CaMg7Cu5 (space group Imm2)
functional: DFT (r2SCAN)
product of resistivity and electron mean free path along the least favourable axis: 13.9 ×10⁻¹⁶ Ω m²